Calculated properties

At the DD-PBE0 on HSE06 geometries level, an Au_{Ga} center in hexagonal gallium mononitride (charge 0, spin 1, about Cs symmetry, nucleus: Au with 4 N at 2.12 to 2.20 Å, part of the defect and with the most spin) (remark: transition-metal guests' couplings missed their lab check; the ground state is unsure; the orbital term is left out, and may be large) shows an isotropic ¹⁹⁷Au hyperfine coupling a of -92.2 MHz and an axial ¹⁹⁷Au hyperfine coupling b (A∥ = a + 2b) of -5.26 MHz.
According to r2SCAN on HSE06 geometries, Au on Ga's site in zinc-blende GaP (F-43m) (charge -1, spin 1/2, about Cs symmetry, nucleus: Au with 4 P at 2.40 to 2.42 Å, part of the defect, 2.42 Å from the atom with the most spin) (remark: transition-metal guests' couplings missed their lab check; the orbital term is left out, and may be large) has an isotropic ¹⁹⁷Au hyperfine coupling a of -37.6 MHz and an axial ¹⁹⁷Au hyperfine coupling b (A∥ = a + 2b) of 14.0 MHz.